Calculated properties

crystal	system	functional	remark	result
H atom transfer from adsorbed CHNH to the Si-terminated C54-TiSi2(111) surface, leaving CNH*	-	optB88-vdW//rev-vdW-DF2	not checked against measurements; the surface itself rearranges	reaction energy with each species adsorbed separately 0.84 eV
reaction SiO* → O* + Si* on Si-terminated tetragonal MoSi2(112) precovered with 14.5 O per nm²	surface cell area 1.24 nm²	optB88-vdW//rev-vdW-DF2	not checked against measurements; the surface itself rearranges; the layer rearranges into a higher form than its reference, and a lower one may exist; the layer has a lower arrangement that the search missed; may include a further rebuilding of the surface	reaction energy with each species adsorbed separately 1.16 eV
reaction Ir(Me-amd)(CO)2* + O* → Ir(CH3NC(CH3)NCH2)(CO)2* + OH* on Ir(111)	Me-amd: N,N'-dimethylacetamidinate	r²SCAN+rVV10//rev-vdW-DF2	this method puts whole depositions too far uphill	reaction energy with each species adsorbed separately -0.20 eV
the reaction CH3OH* → CH3* + OH* on Rh(111)	-	r²SCAN+rVV10//rev-vdW-DF2	not checked against measurements; the slab's lower magnetic state isn't used	reaction energy with each species adsorbed separately -0.43 eV
the reaction Mo(NH3)(OH)* → Mo(NH2)(OH)* + H* on Mo/N-terminated β-Mo2N(001)	-	rev-vdW-DF2	this method puts whole depositions too far uphill; the program warned about an electronic state	reaction energy with each species adsorbed separately -1.17 eV
CH2CHCH2 + O → CH2CHCH + OH reaction with all species adsorbed on Ru(0001)	-	RPBE//rev-vdW-DF2	not checked against measurements	reaction energy with each species adsorbed separately 0.40 eV
elementary step Al(acac)(N(CH3)2)2* → Al(N(CH3)2)2* + acac* over IrAl(110) with mixed Al/Ir termination	acac: acetylacetonate	RPBE//rev-vdW-DF2	this method puts whole depositions too far uphill	reaction energy with each species adsorbed separately -0.09 eV
the reaction MoO(CH3)Cl* → MoOCl* + CH3* on Mo(110)	-	RPBE//rev-vdW-DF2	this method puts whole depositions too far uphill	reaction energy with each species adsorbed separately -0.68 eV
Cl transfer from TiCpCl3* to AlH3* to form TiCpCl2* and AlH3Cl* on Al-terminated Al3Ti(110)	-	optB88-vdW//rev-vdW-DF2	this method puts whole depositions too far uphill	reaction energy with each species adsorbed separately -0.87 eV
NH2NH(ads) → NHNH(ads) + H(ads) on TiN(100) with mixed N/Ti termination	-	optB88-vdW//rev-vdW-DF2	not checked against measurements	reaction energy with each species adsorbed separately 0.43 eV
bare Cu(111)	reaction [I]* + Ru(EtCp)2 → EtCp* + [I]Ru(EtCp) (Ru(EtCp)2 = bis(ethylcyclopentadienyl)ruthenium) at a full inhibitor layer of iodoethane (bound by EtI → C2H5* + I*; 2.7 per nm²), less one molecule per cell,, 1.48 nm² cell	optB88-vdW//r²SCAN+rVV10	not checked against measurements	energy of the separated products relative to the separated reactants 2.43 eV
H-covered AlN(0001)	reaction In(CH3)3(g) + H* → In(CH3)2* + CH4(g) (exchange with a surface group; the molecule's C atom bonds to the surface group's H atom, and the rest of the molecule stays on the surface) at a surface Al atom, H on three top atoms in four, 1.00 nm² cell	rev-vdW-DF2//r²SCAN+rVV10	not checked against measurements; other bonds change too	overall reaction energy, from separated reactants to separated products -2.97 eV
a-SiO2 with a surface OH coverage of 4.1 per nm²	reaction [C2H2N3]* + Ru(tmm)(CO)3 → [C2H2N3]Ru(tmm)(CO)2* + CO (Ru(tmm)(CO)3 = tricarbonyl(trimethylenemethane)ruthenium) at a full inhibitor layer of 1,2,4-triazole (bound by triazole + OH* → C2H2N3* + H2O; 3.4 per nm²), less one molecule per cell,, 1.45 nm² supercell	optB88-vdW//r²SCAN+rVV10	not checked against measurements; one patch of a glass that a learned potential made; the slab has a lower form	ΔE_rxn (separated reactants → adsorbed products) 0.15 eV; energy of the separated products relative to the separated reactants 0.42 eV
amorphous TiO2 with 4.1 OH per nm²	reaction Mo(PhEt)2 → Mo(PhEt)* + PhEt (Mo(PhEt)2 = bis(ethylbenzene)molybdenum), 1.46 nm² cell	r²SCAN+rVV10	not checked against measurements; one patch of a glass that a learned potential made	energy of the separated products relative to the separated reactants -0.40 eV
defective α-AlF3(01-12) surface with one AlF3 added as an ad-unit	ligand transfer F* + SiCl4 → Cl* + SiFCl3, which hands Cl to the added Al atom (originally bonded to 5 F; already with 2 Cl in place of as many F), 1.92 nm² surface cell	rev-vdW-DF2//r²SCAN+rVV10	not checked against measurements; other bonds change too; the product has a lower form	net reaction energy including product desorption, relative to the separated reactants 0.52 eV; reaction energy of the product desorption step 1.06 eV
the reaction Ru(C6H6)(chd)* → Ru(chd)* + C6H6* on Ru/Si-terminated CsCl-type RuSi(110)	chd: 1,3-cyclohexadiene	rev-vdW-DF2	this method puts whole depositions too far uphill	reaction energy with each species adsorbed separately -1.46 eV
WO2I* dissociation to WOI* + O* at the (110) surface of tungsten	-	RPBE//rev-vdW-DF2	this method puts whole depositions too far uphill	reaction energy with each species adsorbed separately -1.10 eV
a-HfO2 with a surface OH coverage of 6.7 per nm²	reaction [C4H10O3P]H* + HfI4 → [C4H10O3P]HfI3* + HI at a full inhibitor layer of butylphosphonic acid (bound by BuPO3H2 + OH* → PC4H10O3* + H2O; 3.3 per nm²), 1.19 nm² supercell	r²SCAN+rVV10	not checked against measurements; one patch of a glass that a learned potential made	ΔE_rxn (separated reactants → adsorbed products) -0.81 eV; energy of the separated products relative to the separated reactants -0.33 eV
strained Si0.5Ge0.5(001)-(2×1):H, lattice-matched in plane to Si (strain −2.0%)	reaction BH3(g) + H* → BH2* + H2(g) (exchange with a surface group; the two bonds swap partners) at a surface Si atom, 2.36 nm² surface cell	rev-vdW-DF2//r²SCAN+rVV10	not checked against measurements; one random arrangement of the alloy; other bonds change too	overall reaction energy, from separated reactants to separated products -0.17 eV; product-complex energy relative to the separated reactants (products adsorbed, not yet desorbed) -0.22 eV; E_des (product) 0.04 eV
Si(111) whose top-layer Si atoms each carry one H	etch step (*Si)3SiF + F(g) → (*Si)2SiF2 + *Si• (F• breaking the Si-Si back bond), 1.15 nm² surface cell	HSE06-D3(BJ)//r²SCAN+rVV10	not checked against measurements	energy of reaction, separated reactants to product -3.29 eV
amorphous Zn2SiO4	reaction Si-O + H2O → Si-OH + H-O of one molecule with one Si-O bond, lowest found in a search over such bonds	rev-vdW-DF2 on r²SCAN+rVV10 geometries	the same calculation in r2SCAN+rVV10 missed its lab check on reaction energies; a learned potential made the glass; the search is unsure in glasses with a metal	energy of the product minus that of the free molecule plus the empty glass -1.80 eV
dissociation of adsorbed AlHCl into AlH* and Cl* on Al-terminated RuAl(100)	-	optB88-vdW//rev-vdW-DF2	this method puts whole depositions too far uphill	reaction energy with each species adsorbed separately 0.14 eV
MoO2Cl2* + SiCl3* -> MoO2Cl* + SiCl4* on Si-terminated Mo3Si (110)	-	r²SCAN+rVV10//rev-vdW-DF2	this method puts whole depositions too far uphill	reaction energy with each species adsorbed separately 0.89 eV
reaction Co(EtCp)* → Co* + (EtCp)* on Al/Co-terminated CoAl(110)	-	RPBE//rev-vdW-DF2	this method puts whole depositions too far uphill; may include the slab's own magnetism; the program warned about an electronic state	reaction energy with each species adsorbed separately 1.01 eV